First-principles data

With DD-PBE0 on HSE06 geometries, we obtain for the Zn-H pair (Zn_Al–H_i) in wurtzite AlN [P63mc] (charge +1, spin 1/2, about Cs symmetry, nucleus: Al with 4 N at 1.88 to 1.90 Å, 4.94 Å from the atom with the most spin, mean of 2 alike) (remark: rough, as it's sensitive to the k-mesh; the isotropic part lacks core polarization) an isotropic ²⁷Al hyperfine coupling a of -6.09 MHz and an axial ²⁷Al hyperfine coupling b (A∥ = a + 2b) of 1.69 MHz.

With DD-PBE0 on HSE06 geometries, we obtain for the C-Mg pair (C_Al–Mg_Al) in corundum (Al2O3) (charge -1, spin 1/2, about C1 symmetry, nucleus: Al with 6 O at 1.82 to 2.12 Å, 3.18 Å from the atom with the most spin) (remark: the isotropic part lacks core polarization) an isotropic ²⁷Al hyperfine coupling a of 19.7 MHz and an axial ²⁷Al hyperfine coupling b (A∥ = a + 2b) of 1.86 MHz.

Calculations on Al on Si's site next to Sn on Si's site in alpha-quartz SiO2 [P3221] (charge +1, spin 1, about C1 symmetry, nucleus: Al with 4 O at 1.67 to 1.81 Å, part of the defect, 1.81 Å from the atom with the most spin) with DD-PBE0 on HSE06 geometries (remark: HSE06, which gave the structure, may spread the hole too far; the isotropic part lacks core polarization) yield an isotropic ²⁷Al hyperfine coupling a of -28.8 MHz and an axial ²⁷Al hyperfine coupling b (A∥ = a + 2b) of -0.79 MHz.

With DD-PBE0 on HSE06 geometries, we obtain for the Al-Ga pair (Al_Hf–Ga_Hf) in HfZrO4 [Pc] (polar orthorhombic phase, Hf and Zr in alternate (001) planes, charge -1, spin 1/2, about C1 symmetry, nucleus: Al with 6 O at 1.85 to 2.04 Å, part of the defect, 1.85 Å from the atom with the most spin) (remark: this charge is never the stable one; the isotropic part lacks core polarization) an isotropic ²⁷Al hyperfine coupling a of -30.0 MHz and an axial ²⁷Al hyperfine coupling b (A∥ = a + 2b) of 1.31 MHz.

With r2SCAN on HSE06 geometries, we obtain for the Al-Si pair (Al_Ge–Si_Ge) in rutile GeO2 [P42/mnm] (charge 0, spin 1/2, about Cs symmetry, nucleus: Al with 6 O at 1.84 to 2.01 Å, part of the defect, 2.01 Å from the atom with the most spin) (remark: the isotropic part lacks core polarization) an isotropic ²⁷Al hyperfine coupling a of -11.7 MHz and an axial ²⁷Al hyperfine coupling b (A∥ = a + 2b) of 0.47 MHz.

With DD-PBE0 on HSE06 geometries, we obtain for the Al-Cu pair (Al_Hf–Cu_i) in m-HfO2 (charge +1, spin 1/2, about C1 symmetry, nucleus: Al with 5 O at 1.79 to 2.13 Å and 1 Cu at 2.49 Å, part of the defect, 2.49 Å from the atom with the most spin) (remark: the isotropic part lacks core polarization) an isotropic ²⁷Al hyperfine coupling a of -5.72 MHz and an axial ²⁷Al hyperfine coupling b (A∥ = a + 2b) of 0.74 MHz.